Simulation summary

Crystal; System; Theory; Remark; Result
H-terminated 4H-SiC(000-1) (one H per top C) with 9.2 H per nm² replaced by Br; reaction H(surface) + 1/2 Br2(g) → Br(surface) + 1/2 H2(g), periodic surface cell, 0.98 nm² in area; rev-vdW-DF2//r2SCAN+rVV10; "r2SCAN+rVV10 missed its lab check on metals; a rebuilt layer, which a real surface needn't reach; on the hexagonally stacked one of this polytype's two terraces"; average reaction energy from zero to this coverage 0.70 eV
Rh(100) + 10.5 Br/nm² (adsorbed on the bare surface); reaction HBr(g) → Br(surface) + 1/2 H2(g), periodic surface cell, 1.15 nm² in area; RPBE//r2SCAN+rVV10; "r2SCAN+rVV10 missed its lab check; a rebuilt layer, which a real surface needn't reach; r2SCAN+rVV10's magnetism here may be an artefact"; average reaction energy from zero to this coverage -0.55 eV
initially bare GaN(10-10), after adsorbing 4.1 Cl per nm²; reaction 1/2 Cl2(g) → Cl(surface), 0.99 nm² cell; r2SCAN+rVV10; not checked against measurements; "average reaction energy from zero to this coverage -1.61 eV; coverage-averaged reaction energy, 2.0 nm⁻² → this coverage -1.47 eV"
Ge(111), with one Cl on each top Ge atom, after adsorbing 9.6 Cl per nm²; reaction Cl(g) → Cl(surface), 1.25 nm² cell; r2SCAN+rVV10; "this method missed its lab check on metals; a rebuilt layer, which a real surface needn't reach"; average reaction energy from zero to this coverage -2.50 eV
originally adsorbate-free Si(100) with buckled dimer rows in p(2×2) order, with 10.2 N nm⁻² added by adsorption; reaction N(g) → N(surface), periodic surface cell, 1.18 nm² in area; HSE06//r2SCAN+rVV10; "r2SCAN+rVV10 missed its lab check on metals; a rebuilt layer, which a real surface needn't reach"; average reaction energy from zero to this coverage -6.27 eV
Ir(100) + 6.8 I/nm² (adsorbed on the bare surface); reaction HI(g) → I(surface) + 1/2 H2(g), periodic surface cell, 1.18 nm² in area; r2SCAN+rVV10; this method missed its lab check; average reaction energy from zero to this coverage -2.09 eV
initially bare α-quartz SiO2(0001), closed by siloxane bridges, after replacing 4.9 O per nm² by S; reaction O(surface) + H2S(g) → S(surface) + H2O(g), periodic surface cell, 1.44 nm² in area; r2SCAN+rVV10; not checked against measurements; "average reaction energy from zero to this coverage 1.35 eV; coverage-averaged reaction energy, 3.5 nm⁻² → this coverage 1.16 eV"
initially bare GaAs(110), after adsorbing 2.2 O per nm²; reaction H2O(g) → O(surface) + H2(g), 1.35 nm² cell; RPA@PBEsol//r2SCAN+rVV10; "r2SCAN+rVV10 missed its lab check on metals; a rebuilt layer, which a real surface needn't reach"; average reaction energy from zero to this coverage -0.03 eV